Calculated properties

RuAl (ruthenium monoaluminide) [Pm-3m], ledge along [011] on the (100) surface terminated by the Al layer, unreconstructed, one layer high, from the vicinal (5 -1 1) surface with terraces 10.5 Å wide, second lowest-energy edge termination in PBEsol at midway chemical potentials, whose least coordinated atom is Al with 4 neighbours, with 1 more Al atom per period than the crystal and its terraces would have by r2SCAN+rVV10 on rescaled PBEsol geometries (remark: such dipoles came out smaller than the few measured ones) => step dipole moment per repeat unit (positive when it reduces the work function) -0.694 D
NiAl [Pm-3m], step along [1-10] on the (110) surface, unreconstructed, one layer high, from the vicinal (4 4 -1) surface with terraces 11.4 Å wide, lowest-energy edge termination in PBEsol at midway chemical potentials, whose least coordinated atom is Al with 7 neighbours, with 0.5 more Al atoms per period than the crystal and its terraces would have by RPBE on rescaled PBEsol geometries (remark: such dipoles came out smaller than the few measured ones) => step dipole moment per repeat unit (positive when it reduces the work function) 0.186 D
TiN (titanium mononitride) [Fm-3m], open step (edge ∥ [11-2]) on the (111) surface (N termination), unreconstructed, one layer high, from the vicinal (375) surface with terraces 7.4 Å wide, second lowest-energy edge termination in PBEsol at midway chemical potentials, whose least coordinated atom is N with 2 neighbours, stoichiometric by LDA on rescaled PBEsol geometries (remark: such dipoles came out smaller than the few measured ones) => step dipole moment per repeat unit (positive when it reduces the work function) 0.736 D
CoSi2 (cobalt disilicide), open [11-2] step on the (111) surface, CaF2 structure, single-trilayer step on unreconstructed (375) vicinal, complete Si/Co/Si terraces of width 9.4 Å, next-to-lowest-energy PBEsol edge termination at the center of the chemical potential window, 5-coordinate Si as its least coordinated site, stoichiometry preserved by r2SCAN+rVV10 on rescaled PBEsol geometries (remark: such dipoles came out smaller than the few measured ones) => step dipole moment per repeat unit (positive when it reduces the work function) 0.475 D
Cu [Fm-3m], step along [011] on the (100) surface, unreconstructed, one layer high, from the vicinal (3 -1 1) surface with terraces 3.8 Å wide by LDA on rescaled PBEsol geometries (remark: rough, as it depends on the slab's thickness; such dipoles came out smaller than the few measured ones) => step dipole moment per repeat unit (positive when it reduces the work function) 0.031 D
MoSi2, step along [1-11] on the (110) surface, C11b structure, unreconstructed, one layer high, from the vicinal (3 2 -1) surface with terraces 9.8 Å wide, lowest-energy edge termination in PBEsol at midway chemical potentials, whose least coordinated atom is Si with 5 neighbours, stoichiometric by DFT (PBEsol) (remark: such dipoles came out smaller than the few measured ones) => step dipole moment per repeat unit (positive when it reduces the work function) -0.143 D
Ir (iridium) [Fm-3m], step running along the [011] direction on the (100) facet, unreconstructed, monatomic step, from vicinal (3 -1 1), terrace width 4.1 Å by DFT (PBEsol) (remark: such dipoles came out smaller than the few measured ones) => step dipole moment per repeat unit (positive when it reduces the work function) 0.100 D